First-principles data

Crystal, Space group, Case, Functional, Remark, Result, experiment
Al₅W, P6₃22, "Al-site Ir (site 3 of 3), substitution level 1/30", LDA, doubtful: it includes the strain energy of another functional's geometry, substitution energy -0.8 eV, -
BiTa₃K₂Cs₂O₁₂, Fmmm, -, r²SCAN, -, mean distance from Cs to its 12 nearest neighbours 2.924 Å, -
BiIn, P4/nmm, -, GGA-PBEsol, -, lattice constant a 4.896 Å; lattice constant c 4.871 Å, "a = 5.012, c = 4.779 Å (PbO type, neutron powder diffraction)"
Al₃ScSe₄Te₂, C2, -, GGA-PBEsol, -, density 4.776 g/cm³; mean distance to the nearest neighbour 2.571 Å; lattice constant a 6.448 Å; lattice constant b 12.28 Å; lattice constant c 6.431 Å; β of the conventional cell 107.9 °, -